Computed values

Task: estimate the r²SCAN result for an O atom (bonded to 4 In; 3.91 Å from the defect) at interstitial H (charge +1; as a hydroxyl; nearest metals Ga at 2.2 Å, In at 2.6 Å, In at 3.0 Å, Ga at 3.1 Å and In at 3.2 Å) in In-Ga-O in the amorphous phase (In:Ga at. ratio 3:1) (remark: such values missed their lab check; a learned potential made the glass).
Answer: ¹⁷O quadrupolar coupling constant C_Q -3.06 MHz and EFG tensor asymmetry 0.35

Q: What does RPBE//r2SCAN+rVV10 give for the etch step *RuOCl2 + *Cl → RuOCl3(g) (the Ru is an adatom, and takes Cl from the terrace) on Ru(10-10) with 1.1 Cl per nm² on its terrace (0.92 nm² cell) (remark: not checked against measurements; its electronic state is in doubt; r2SCAN+rVV10's magnetism here may be an artefact)?
A: The reaction energy with the adsorbed products as the final state is 0.56 eV.

Q: What does r²SCAN give for potassium on the aluminum site in Al7BN8 [Cm] (ordered alloy, Wyckoff position 4b, coordinated by 4 N at an average distance of 1.90 Å) (remark: a lower state may be missing; the spin is unsure)?
A: The unpaired-electron count n_unp at a net charge of -1 is 1 and the unpaired-electron count n_unp at a net charge of -2 is 0.0.

Task: estimate the r2SCAN+rVV10 result for the initially clean α-Al2O3(1-102) surface after adsorption of 4.1 HBr molecules per nm² (1.22 nm² slab cell) (remark: from a provisional projection).
Answer: mean ICOHP of the intact O–Al back bonds before modification, for surface O bonded to 1 H of the added atoms -5.51 eV and mean ICOHP per intact O–Al back bond in the modified surface, surface O carrying 1 added H -4.11 eV

Task: estimate the harmonic transition-state theory on RPBE//rev-vdW-DF2 result for hydrogen loss from adsorbed CH3NH (CH3NH* → CH2NH* + H*) on the Mo/Si-terminated (110) slab of tetragonal MoSi2.
Answer: log10(k_f/s⁻¹) at 200 °C 2.4, log10(k_f/s⁻¹) at 300 °C 4.2, log10(k_f/s⁻¹) at 400 °C 5.5 and log₁₀(k_−1/s⁻¹), reverse step, per site with θ = 1 for each reacting adsorbate, T = 300 °C 5.3

Q: What does rev-vdW-DF2 give for Al bearing 2 CH3CH(CH2)CH3 ligands, adsorbed on the mixed Al–Ru-terminated (110) facet of RuAl?
A: The nearest surface Ru distance from adsorbate Al is 2.43 Å, the shortest Al_ads–Al_surf distance is 2.73 Å, the nearest surface Ru distance from adsorbate C is 2.31 Å, the longest Al–C bond in the adsorbed species is 2.35 Å, the maximum C-C bond length within the adsorbate is 1.54 Å and the adsorbate C–H bond length is 1.14 Å.

Task: estimate the r2SCAN+rVV10//rev-vdW-DF2 result for the net deposition reaction 5 MoI4(gas) + 3 SiCl4(gas) + 6 H2(gas) = Mo5Si3(solid) + 10 I2(gas) + 12 HCl(gas) (remark: this method missed its lab check, putting depositions too far uphill).
Answer: ΔE_rxn (electronic) 13.86 eV, free energy change of the reaction at 200 °C, 1 bar of each gas 9.03 eV, free energy change of the reaction at 300 °C, 1 bar of each gas 8.06 eV and free energy change of the reaction at 400 °C, 1 bar of each gas 7.11 eV

Q: What does transition-state theory with Eckart tunneling on PBE0-D3(BJ)//ωB97X-D3(BJ) give for the gas-phase ligand-exchange reaction Ta(CH3)3Cl2 + GeH4 → TaH(CH3)2Cl2 + GeH3CH3 (remark: not checked against measurements)?
A: The log10 of the bimolecular rate constant in cm³/(molecule·s) at 100 °C (high-pressure limit) is -34.3, the log10 of the bimolecular rate constant in cm³/(molecule·s) at 200 °C (high-pressure limit) is -30.1, the log10 of the bimolecular rate constant in cm³/(molecule·s) at 300 °C (high-pressure limit) is -27.3 and the log10 of the bimolecular rate constant in cm³/(molecule·s) at 400 °C (high-pressure limit) is -25.3.

Q: What does HSE06 on r2SCAN geometries give for a Ga atom (bonded to 4 O at 1.83 to 1.99 Å) in amorphous multicomponent oxide with In, Ga and Zn cations in a mole ratio of 3:1:1 (quenched structure 7, no defects) (remark: such values missed their lab check; a learned potential made the glass)?
A: The C_Q(⁷¹Ga) is 21.2 MHz.

Q: What does r²SCAN give for an O atom (bonded to 2 In and 2 Zn; 3.25 Å from the defect) at an O vacancy (charge 0; the missing O was bonded to 2 Ga and 1 Zn; nearest metals Ga at 1.6 Å, Ga at 1.7 Å, Zn at 2.7 Å, Ga at 3.4 Å and Zn at 3.5 Å) in amorphous multicomponent oxide with In, Ga and Zn cations in a mole ratio of 2:3:1 (remark: not checked against measurements; a learned potential made the glass; with the core hole its sign may differ)?
A: The initial-state O 1s core-level binding energy shift relative to the O average in the defect-free film is -0.23 eV and the O 1s binding energy shift without final-state effects, relative to the same atom in the absence of the defect is 0.05 eV.

Q: What does ωB97M-V/SMD//B3LYP-D4 give for the first transition state in the aqueous oxidation of the Si-Si bond of Si(OH)3-SiH2CH3 (a cluster model of carbon-doped silicon) by HO2⁻ (3 further explicit waters, etchant at 1 mol/L, multistep oxidation; at this point: Si-O forms)?
A: The Si-Si Wiberg bond order (bond to the leaving group) is 0.88, the IAO partial charge of the central Si is 1.49 e, the IAO atomic charge on the departing Si atom is 0.53 e and the WBI(Si–O, forming) is 0.23.

Task: estimate the r2SCAN with HSE06 band edges result for palladium on the carbon site in silicon carbodiimide nitride (Si2CN4) [Aea2] (Δμ_Pd = 0 eV, Δμ_C = 0 eV, relative to the elemental phases) (remark: the host itself is unstable; the chemical potentials are unsure; not converged with the cell's size; an unsure finite-size correction; not checked against measurements).
Answer: charge-state -3 formation energy (E_F at the VB maximum) 17.06 eV